Task: estimate the LDA result for Nb$_5$Ni (space group P4/mmm, tetragonal).
Answer: D(E) averaged from about 0.2 eV below to about 0.2 eV above E$_F$ 1.147 states/eV per atom

Q: What does PBEsol give for W$_5$Pt (space group Cmmm, orthorhombic)?
A: The D(E) averaged from about 0.2 eV below to about 0.2 eV above E$_F$ is 0.878 states/eV per atom, the shear modulus (VRH average) is 85.30 GPa, the Young's modulus E in the Hill approximation is 234.8 GPa, the Poisson's ratio ν$_H$ in the Hill approximation is 0.376, the aggregate compressional wave velocity V$_P$ is 4.663 km/s and the polycrystalline transverse sound velocity is 2.078 km/s.

Q: What does TASK give for CuAl$_3$As$_2$Se$_2$ (space group P$\bar{4}$m2, tetragonal)?
A: The calculated bandgap energy is 1.83 eV.

Task: estimate the HSE06 result for YCo (space group Cmcm, orthorhombic) (using the YGe cell parameters).
Answer: net magnetic moment μ 0.57 Bohr magnetons per atom
As measured, YCo (amorphous) has a saturation moment per atom of 0.3 μB (film, 4.2 K).